Simulation summary

Within PET-OMAD-S (machine-learned potential), CdMgO₃Zn (P3m1, #156) (+4.5% uniaxial deformation along [0001]) (remark: without LO-TO splitting) is found to have a top optical phonon of 557 cm-1.
LaFe2AsN (Cmcm) (+2% biaxial strain in the (100) plane, other dimensions held) was studied in LDA, where its density of states within about 0.2 eV of the Fermi level equals 0.603 states/eV per atom.
Ga3Al3P5As (Pmm2) (+1% uniaxial strain along [100], other dimensions held) was studied in HSE06@PBE, where its calculated smallest direct gap equals 2.246 eV.
Ag₂Pt (I4/mmm, #139) was studied in TPSS, where its density of states within about 0.2 eV of the Fermi level equals 0.407 states/eV per atom and its mean Fermi velocity equals 8.352 10⁵ m/s.